We ran a learned potential, on a structure that the potential relaxed and DFT didn't on CsZr14Ga4Sn2Si8 (Immm) and found that its volume by a learned potential, on a structure that it relaxed and DFT didn't is 19.84 Å³ per atom, its formation energy by a learned potential, on a structure that it relaxed and DFT didn't is -0.787 eV per atom and its energy above rivals by a learned potential, on a structure that it relaxed and DFT didn't is 50 meV per atom.